| formula | symmetry | system | method | remark | result |
|---|---|---|---|---|---|
| decomposition of surface-bound RuOF₄ to surface-bound RuOF₃ and F on Ru(0001) with 9.8 coadsorbed O atoms per nm² | - | slab cell with a surface area of 1.02 nm² | r2SCAN+rVV10//rev-vdW-DF2 | the same calculation in rev-vdW-DF2 missed its lab check on clean surfaces' barriers; the barrier may be too high, as the path starts above the reactants' lowest state; the layer rearranges into a higher form than its reference, and a lower one may exist; the path may rise further; only an estimate, as no saddle converged | transition-state energy relative to the gas-phase reactant -2.09 eV |
| c-BAs | - | C_As, charge -1, Td symmetry, local vibrational mode: the highest of 4, 3-fold degenerate | PBEsol at r2SCAN's lattice | may lie within the host's longitudinal optical band | ω_harm (64-site cell, 1 k-point) 728 1/cm |
| the gas-phase ligand exchange TaH2I3 + AlH3 → TaH3I2 + AlH2I | - | - | ωB97X-D3(BJ) | - | newly formed Ta–H bond distance in product 1 1.72 Å; Mayer bond order of the new Ta-H bond in the first product 0.95; Hirshfeld partial charge on the Ta atom of the first product 0.38 e; r_Al–I (new bond in product 2) 2.45 Å; Mayer bond order between the newly bonded Al and I atoms in the second product 1.20; Hirshfeld charge on Al in the second product 0.46 e |
| amorphous In-Ga oxide (In:Ga = 1:2) | - | O atom (bonded to 1 In and 2 Ga; 3.80 Å from the defect) at an O vacancy with one H 3.6 Å away (charge -1; as H on metal; the missing O was bonded to 1 In and 2 Ga; the metals nearest to the vacant site are In at 1.5 Å, Ga at 1.7 Å, In at 2.5 Å, Ga at 3.0 Å and Ga at 3.3 Å) | DFT (r2SCAN) | not checked against measurements; a learned potential made the glass; metals trap two of the electrons, and in HSE06 such forms are almost never as stable as charge +1; without the cell's charged background, about 0.2 eV higher per unit of positive charge; with the core hole its sign may differ | initial-state oxygen 1s core-electron binding energy minus its mean value in the film without defects -0.27 eV; defect-induced initial-state shift in the O 1s binding energy of the same atom -0.44 eV |
| CH₃OH* dissociation to CH₃O* + H* on N(CH₃)₂/Mo(110) with 4.5 N(CH₃)₂ species/nm² | - | slab cell with a surface area of 1.12 nm² | r2SCAN+rVV10//rev-vdW-DF2 | the same calculation in rev-vdW-DF2 missed its lab check on clean surfaces' barriers; the layer rearranges into a higher form than its reference, and a lower one may exist; it binds differently on the clean surface | transition-state destabilisation relative to the clean surface, both energies referenced to the gas (positive = less stable) 0.56 eV |
| amorphous mixed oxide of indium, gallium and zinc in the atomic proportions 2:1:2 | - | In atom (bonded to 4 O at 2.00 to 2.10 Å) (the higher in coupling of 2 such), pristine, quenched model 6 | r2SCAN with semicore states | such values missed their lab check, which had only other elements; a learned potential made the glass | ¹¹⁵In quadrupolar coupling constant C_Q 274 MHz |
| clean GaSb(110) | - | reaction P (adatom) + Sb (top layer) → P (top layer) + Sb (adatom) (incorporation of an adatom), 1.58 nm² cell | r2SCAN+rVV10 | includes a rearrangement of the surface | Bader charge of the P atom in the top layer -0.80 e |
| interstitial H defect in the near-interface region of a SiO₂/4H-SiC(112̄0) stack | - | 2.2 Å past interface 1 into the amorphous SiO₂, for q = +1 bound to 1 O, for q = -1 bound to 1 O, E_F at the 4H-SiC valence-band edge, reference H₂ molecules | hybrid DFT (HSE06) | one site in one model; the H stays a proton, with its electrons on the stack's own atoms; its depth differs with its charge; not checked against measurements | ΔE_f, charge state -1 1.68 eV |
| Ir(111), with a quarter layer of O in fcc hollows (2×2) | - | band of the C-H stretch of CH bonded to two C and Ru (5 modes per cell) at the reacting site after the step RuCp2 → Ru(C5H5)* + C5H5*, 1.0 nm² cell | r2SCAN+rVV10 | such values missed their lab check in r2SCAN+rVV10; the product may have lower forms | harmonic frequency ω of the band's lowest-frequency mode 3205 1/cm; harmonic frequency ω of the band's highest-frequency mode 3234 1/cm |
| NiCl₂* → NiCl* + Cl* over Ni-terminated δ-Ni₂Si(100) (axes b < a < c) in the presence of 5.7 I per nm² | - | slab cell with a surface area of 1.05 nm² | harmonic transition-state theory on optB88-vdW//rev-vdW-DF2 | the same calculation in rev-vdW-DF2 missed its lab check on clean surfaces' barriers; the barrier may be too low, as DFT didn't follow the whole path | common logarithm of the rate constant of the back reaction in s⁻¹ per site, at 300 °C and unit coverages 4.2; log10 of the reactive uptake coefficient at 300 °C, excluding site blocking by the layer 0.0 |
| amorphous ternary oxide containing indium and zinc in a mole ratio of 2 to 1 | - | In atom (bonded to 5 O; 3.74 Å from the defect) at an O vacancy holding one H (charge +1; as H on metal; the missing O was bonded to 4 In; nearest metals In at 1.9 Å, In at 2.4 Å, In at 2.4 Å, In at 2.8 Å and Zn at 3.5 Å) | DFT (r2SCAN) | such values missed their lab check, which had only other elements; a learned potential made the glass | ¹¹⁵In quadrupolar coupling constant C_Q 307 MHz; electric-field-gradient (EFG) asymmetry η 0.39 |
| Cl-terminated Si(100)-(2×1) (one Cl per dimer atom) | - | one impact of a neutral 25 eV Ne atom, straight down the normal, aimed 1.91 Å off the Si atom sitting 1.2 Å below the top and 0.14 Å off the Si atom sitting 2.5 Å below the top, slab at 0 K | r2SCAN molecular dynamics | one trajectory, not a mean | shortest distance reached between the projectile and any chlorine atom 2.43 Å; shortest distance reached between the projectile and any silicon atom 1.22 Å; energy of the most energetic Si recoil in the target 14.38 eV; energy of the most energetic Cl recoil in the target 0.40 eV |
| thermal ALD of TiN on N/Ti-terminated TiN(100) from Ti(CH3)2Cp2, then NH3, then H2 | - | doses: 10 Pa for 2 s then 100 Pa for 10 s then 100 Pa for 10 s, with 5 s purges | a mean-field microkinetic model on r2SCAN+rVV10//rev-vdW-DF2 (worse than guessing on published processes) | this model missed its lab check; the model lacks some of a nitride's states, so a lack of growth may be false; the model has no sink for the precursor's carbon, so any that stays limits growth | minimum temperature of the ALD window, scanned from 50 to 400 °C 350 °C |
| reaction CCHCHCHCHC* → 2 CHCHC* on Si/Ti-terminated C54-TiSi2(131) (axes a < b < c) | - | - | optB88-vdW//rev-vdW-DF2 | the same calculation in rev-vdW-DF2 missed its lab check | forward barrier E_a,fwd, referenced to the adsorbed reactant 1.16 eV |
| NiCl2(10-14) with one added NiCl2 unit | - | reaction Ni* + 2 Cl* + 2 THF(g) → NiCl2(THF)2(g) at the added Ni atom (originally bonded to 4 Cl), 1.44 nm² cell | ωB97M-V//r2SCAN+rVV10 | not checked against measurements | overall reaction energy, normalized per atom removed -0.59 eV |
| amorphous Al₂O₃ film on amorphous InGaZnO₄ | - | O atom (bonded to 1 Ga at 1.89 Å and 2 In at 2.06 to 2.12 Å; 4.4 Å from the defect's centre; 4.4 Å into the amorphous InGaZnO4 from the interface) at C on O's site with added H (charge +5; 2.7 Å into the amorphous InGaZnO4 from the interface) in a stack | HSE06 ΔSCF | atoms' shifts narrowly missed their lab check; one small model of the interface; includes a wider rearrangement of the stack; atoms move off their sites | O 1s chemical shift relative to the same atom in the absence of the defect 0.89 eV |
| BP (F-43m) at a substitutional Si doping level of 6.7×10²⁰ cm⁻³ (P-site dopant fraction x = 1.56%) | - | regularly spaced neutral dopants, constrained to the pristine r2SCAN cell, no SO coupling | HSE06 on r2SCAN geometries | not checked against measurements | band velocity renormalization v/v_undoped at the Fermi surface (corrected for Brillouin-zone folding) 0.96; retained spectral weight (unfolded band, Fermi surface) 89 %; proportion of the band's wavefunction weight on Si sites at E = E_F 3.3 %; fraction of the band on the replaced host atom prior to doping, at the Fermi surface 0.9 % |
| Pd₂In | No. 62 | - | r2SCAN + spin-orbit coupling | not checked against measurements | λ_e-ph 0.265; a-axis transport EPC constant 0.284; transport electron-phonon coupling constant λ_tr along b 0.251; transport EPC constant λ_tr (c axis) 0.270; ω_log 10.9 meV |
| Ge | - | Si_Ge–Fᵢ, at the measured lattice, charge +1, C1 symmetry, local vibrational mode: the highest of 4, shared by the defect's Si and F | DFT (r2SCAN) | - | harmonic wavenumber ν̃ 641 1/cm; ω_harm (64-site cell, 1 k-point) 646 1/cm; harmonic wavenumber for ²⁸Si → ³⁰Si isotopic substitution at the Si atom of the defect 634 1/cm |
| GaN | - | Cd_Ga–F_N, charge 0, spin 1/2, about C1 symmetry, nucleus: Ga with 4 N at 1.93 to 1.96 Å, 3.12 Å from the atom with the most spin | hybrid DFT (HSE06) | this charge is never the stable one; the isotropic part lacks core polarization | smallest-magnitude principal value of the ⁶⁹Ga hyperfine tensor 77.0 MHz; gallium-69 hyperfine parameter along the principal axis of second-strongest coupling 77.4 MHz; principal value of A(⁶⁹Ga) with the greatest magnitude 87.8 MHz |
| a shorted capacitor of polar (Pca21) Hf0.5Zr0.5O2 (111) between Ru(0001) electrodes | - | 6 cation planes thick, ordered alloy, hcp Ru strained to fit the film, abrupt single-domain model, polarization counted from cubic fluorite, with W in place of the metal of the electrode's first plane at its top interface, polarized toward the top interface | r2SCAN+rVV10 | not checked against measurements; the film became distorted at an interface | out-of-plane electric field in the film (negative when opposite to the polarization) -3.4 MV/cm |
| (101) surface of α-cristobalite SiO₂ with 4.9 Q³ silanols/nm² | - | band of the Si-O stretch of OH bonded to Si (mixed with the motion of the slab's own bonds; 3 modes per cell) at the reacting site before the step Hf-O-H* + ZnEt2 → Hf-O-ZnEt* + C2H6 (earlier: HfCl4 binds at O-H and loses Cl as HCl, then H2O replaces the grafted group's Cl with OH, releasing HCl (three times)), 1.6 nm² per periodic cell | DFT (PBEsol) | not checked against measurements; rough, from few k-points | IR intensity per cell summed over both in-plane directions 260 km/mol |
| hydroxylated wurtzite ZnO(0001), with 5.6 bridging OH per nm² | - | surface Zn atom (bonded to 4 O; 1.3 Å below the adsorbate-free surface's top heavy atom; one of 4 alike) beside intact adsorbed HfCp(NMe2)3, coverage 0.92 per nm² | r2SCAN ΔSCF on r2SCAN+rVV10 geometries | its lab check passed, but had no case like this; the slab has an unscreened polarization field; partly dissociated, with a bond stretched by over 18%; a bond of the surface opens; less sure, as electrons probably drifted into a level that the hole pulls down | relaxation contribution to the Zn 2p3/2 chemical shift with respect to the substrate peak 0.19 eV |
| (100) surface of Si₀.₅Ge₀.₅ with each dimer capped by OH at silicon and H at germanium, the groups alternating sides along the row | - | O atom (in C5H2F6O2; bonded to H and C; donating an H bond to O) of reacted hexafluoroacetylacetone (enol) (inserted into a surface Ge-Si bond), coverage = 0.82/nm2 | r2SCAN on r2SCAN+rVV10 geometries | one random arrangement of the alloy; other products may be lower | Q_Bader of O (ground state) -1.22 e; final-state partial charge on O from Bader analysis, including the charge of the core hole -0.73 e; change in adsorbate Bader electron population from the ground state to the core-hole state (overestimates electron transfer) 0.21 |
| B1-phase AlN with Mg occupying 25% and Zr occupying 25% of cation sites | - | relaxed lattice parameters and positions (zero stress), one Al₂₄Mg₁₂Zr₁₂N₄₈ SQS, no configurational averaging | DFT (r2SCAN) | the same calculation in r2SCAN+rVV10 missed its lab check | ΔE vs. wurtzite (B4) 25.7 meV per formula unit |
| amorphous In-Ga-Zn oxide (In:Ga:Zn = 1:3:2) | - | Ga atom (bonded to 4 O at 1.80 to 1.90 Å), defect-free, quenched sample 6 | LAK on r2SCAN geometries | such values missed their lab check; a learned potential made the glass; the sign means little, as η is near 1 | NQCC C_Q for Ga-71 -15.6 MHz |
| appearance of O⁺ from gaseous MoO₂Cl₂(OH₂) under electron impact (co-products: MoOCl₂(OH₂) + 2 e⁻) | - | - | CCSD(T)//ωB97X-D3(BJ) | not checked against measurements; a large triples correction | thermochemical reaction threshold ΔE(0 K) 19.31 eV |
| monoclinic HfO₂ | - | Sn_Hf–Hᵢ, spin state with total moment 0 μB for defect charge -1 and 1 μB for defect charge -2, metastable form of the defect at charge -1 | DD-r2SCAN | one charge is never the lowest (negative U); the pair isn't bound at some charges; such values missed their lab check | Franck-Condon photoionization energy for electron release from charge -2 2.62 eV |
| a Ga vacancy near the interface of Si3N4 on the polar faces of Al0.25Ga0.75N | - | 0.7 Å into the Al0.25Ga0.75N from interface 1, the metal face, (0001), of Al0.25Ga0.75N against Si3N4, at a site bonded to 4 N, Fermi level at the VBM of Al0.25Ga0.75N, against α-Ga | HISS | one site in one model; a hybrid's energy for a metal is a doubtful reference; not checked against measurements | ΔE_f, charge state 0 7.79 eV; ΔE_f, charge state -1 9.97 eV; ΔE_f, charge state -2 12.79 eV; ΔE_f, charge state -3 16.15 eV |
| amorphous mixed oxide of indium, gallium and zinc in the atomic proportions 3:1:1 | - | O atom (bonded to 3 In and 1 Ga; 2.78 Å from the defect) at an O vacancy with one H 4.0 Å away (charge -1; as H on metal; the missing O was bonded to 2 In and 2 Zn; the metals nearest to the vacant site are Ga at 1.6 Å, In at 1.6 Å, Zn at 2.1 Å, Ga at 3.2 Å and Zn at 3.4 Å) | DFT (r2SCAN) | such values missed their lab check; a learned potential made the glass; it may ionize in a larger cell; metals trap two of the electrons, and in HSE06 such forms are almost never as stable as charge +1; the sign means little, as η is near 1 | C_Q (e²qQ/h) of ¹⁷O 1.19 MHz; electric-field-gradient (EFG) asymmetry η 0.98 |
| otherwise clean GaN(10-10) | - | reaction NH3(g) + CH3* → NH2* + CH4(g) (exchange with a surface group; the molecule's H atom bonds to the surface group's C atom, and the rest of the molecule stays on the surface) at a surface B atom next to N, a neighbouring N bears H, 1.32 nm² cell | RPBE//r2SCAN+rVV10 | not checked against measurements | activation barrier from the adsorbed state 1.83 eV; ΔE‡ measured from the infinitely separated reactants 0.83 eV; backward barrier from the adsorbed products 1.53 eV |
| α-In₂Se₃-type In₂SSe₂ monolayer ordered Se-In-S-In-Se upward | - | coherent reversal path at constant lattice | r2SCAN+rVV10 | not checked against measurements | polarization switching barrier 57.05 meV per 5-atom cell |